First-principles data

[r²SCAN+U] MgV3Si2O8 [R-3m]: net magnetization = 0.00 μB/atom
[r²SCAN+rVV10] trigonal SnInAs [P-3m1]: net magnetization = 0.00 μB/atom
[r²SCAN+rVV10] hexagonal MgBaAsF [P6_3mc]: net magnetization = 0.00 μB/atom
[r2SCAN] orthorhombic Sc2Cd2O5 [Cmcm]: net magnetization = 0.00 μB/atom
[r2SCAN] monoclinic Mg2Si2As3P [C2]: net magnetization = 0.00 μB/atom
[r2SCAN] tetragonal Mn3Sb2 [P-4m2]: net magnetization = 1.00 μB/atom
[r²SCAN+rVV10] monoclinic GeBN2Cl [P2_1]: net magnetization = 0.00 μB/atom
[r²SCAN+rVV10] orthorhombic AuYSrTe3 [Cmcm]: net magnetization = 0.00 μB/atom
[r2SCAN] orthorhombic MgLiH3 [Pmma]: net magnetization = 0.00 μB/atom
[r2SCAN] SiB2O5 [P212121]: net magnetization = 0.00 μB/atom
[r²SCAN+rVV10] Ag2ZnPtS4 [C2/m]: net magnetization = 0.00 μB/atom
[r²SCAN+rVV10] monoclinic YLaTeO6 [P2/c]: net magnetization = 0.00 μB/atom
[r²SCAN+U] Rh2O3(II)-type Fe2O3: net magnetization = 0.00 μB/atom; vs measured: Fe2O3 (γ, Fd-3m): saturation moment per atom = 0.49 μB (approximate)
[HSE06+D3] trigonal Tl2Se [P31m]: net magnetization = 0.00 μB/atom
[r²SCAN+rVV10] monoclinic Ga2PtCoTe6 [C2/m]: net magnetization = 0.00 μB/atom
[r2SCAN] FeScGaIrO6 [P31m]: net magnetization = 0.00 μB/atom
[r²SCAN+rVV10] monoclinic Ru2AuAgSe5 [P2_1/c]: net magnetization = 0.00 μB/atom
[r2SCAN] hexagonal In2B [P6/mmm]: net magnetization = 0.00 μB/atom
[r²SCAN+U] cubic Co2Y2O7 [Fd-3m]: net magnetization = 0.00 μB/atom
[r²SCAN+U] tetragonal Fe2SiO5 [I4_1/amd]: net magnetization = 0.00 μB/atom
[r2SCAN] triclinic GeNbO4 [P1]: net magnetization = 0.00 μB/atom
[r2SCAN] monoclinic RuCoAs4 [P2/m]: net magnetization = 0.00 μB/atom
[r²SCAN+U] orthorhombic Ti2Mn3CdO8 [Imm2]: net magnetization = 0.00 μB/atom
[r2SCAN] trigonal Al2Ni2CoFe [P-3m1]: net magnetization = 0.00 μB/atom